Calculated properties

r²SCAN run on LaFeGeSi (Cmcm, orthorhombic), (061) surface finished: surface formation energy = 0.99 J/m^2
r²SCAN+rVV10 run on MgCO3·5H2O (P-1, triclinic) finished: volume per atom = 7.9 Å^3/atom
r²SCAN run on VPdAu (Imm2) finished: maximum local magnetic moment = 1.94 μ_B, magnetisation μ_0M = 0.00 T, absolute DOS spin polarization at E_F = 0.00 %, FM stabilisation energy against the most favourable competing order = -167.6 meV per magnetic atom
r²SCAN+rVV10 run on TcClF3 (P42/mnm, tetragonal) finished: maximum local magnetic moment = 1.50 μ_B, magnetisation μ_0M = 0.00 T, FM stabilisation energy against the most favourable competing order = -47 meV per magnetic atom
r²SCAN run on C15 TaV2 finished: theoretical density = 10.50 g/cc, energy relative to competing phases = 15 meV atom⁻¹, atomization energy per atom = 5.89 eV/atom, DOS at E_F = 1.72 per eV per atom
r²SCAN with independent particles and HSE06's gap run on Tl2Ge2S5 (C2/c, monoclinic), gap: HSE06, wavelength: 589, thickness: 500 finished: variation of the optical absorption onset with polarisation = 0.10 eV, linear absorption coefficient at a wavelength of 589 nm = 0.00 per μm, maximum theoretical power conversion efficiency (PCE) of a solar absorber layer 500 nm thick = 3.1 %, electronic contribution to the relative permittivity at the independent-particle level = 5.78, V_d = 11.3
r²SCAN run on NdInVN3 (P4/nmm, tetragonal) finished: volume per atom = 14.2 Å^3/atom
r²SCAN run on MnNbS2 (R3m, rhombohedral) finished: formation enthalpy = -1.01 eV/atom
r²SCAN+rVV10 run on BiMoS3 (Amm2, orthorhombic) finished: formation enthalpy = -0.69 eV/atom
r²SCAN+rVV10 run on LaBN2 (P-1, triclinic) finished: formation enthalpy = -1.62 eV/atom
r²SCAN run on AgAu2O4 (Cmmm) finished: formation enthalpy = -0.11 eV/atom
r²SCAN run on monoclinic TlGaSe2 (C2/c), species: O2, start: crystal finished: energy liberated on incorporation of O2 = 4.26 eV per molecule, O2 mass uptake (step 1) = 5.6 %
PBEsol+DMFT at 600 K with a fixed double counting, paramagnetic run on Ta6Mn23 (Fm-3m, cubic), double counting: fixed, bands: pbesol, kelvin: 600 finished: DMFT spectral gap in the paramagnetic state = 0.0 eV, maximum persistent local magnetic moment along one axis in the paramagnetic state (DMFT) = 2.18 μ_B, largest instantaneous local magnetic moment along one axis from DMFT = 2.87 μ_B
HSE06+D3 run on MoBr3 (R-3c, rhombohedral) finished: calculated band gap = 2.05 eV
r²SCAN run on ZnO (P6222, hexagonal) finished: magnetization M = 0.00 Bohr magnetons per atom; vs measured: ZnO (P63mc): saturation moment per atom 0.0045 μB (298 K, defect-induced, 480 nm sputtered oxygen-tuned film; thicker films diamagnetic, SQUID magnetometry)
r²SCAN run on Li2Sc3AsS4 (R-3m, rhombohedral) finished: theoretical density = 3.15 g/cc, energy relative to competing phases = 12 meV atom⁻¹, atomization energy per atom = 4.92 eV/atom
r²SCAN run on Zr2SnO2 (I4/mmm), (101) surface finished: WF = 3.58 eV
r²SCAN run on AuGaSiF6 (P21/c, monoclinic) finished: calculated band gap = 0.00 eV
r²SCAN+rVV10 run on AuSb4P5 (P1, triclinic) finished: volume per atom = 24.7 Å^3/atom
r²SCAN run on BaRh4Si4 (I4/m, tetragonal) finished: magnetization M = 0.00 Bohr magnetons per atom
r²SCAN run on Ag4CdFe2SnO8 (C2/m, monoclinic) finished: formation enthalpy = -1.07 eV/atom
r²SCAN run on TaRh3Ge (Pnma, orthorhombic) finished: formation enthalpy = -0.61 eV/atom
r²SCAN run on Cu2WO6 (P-1, triclinic) finished: magnetization M = 0.00 Bohr magnetons per atom
r²SCAN+rVV10 run on Cu4AuPO4 (P-1, triclinic) finished: volume per atom = 11.7 Å^3/atom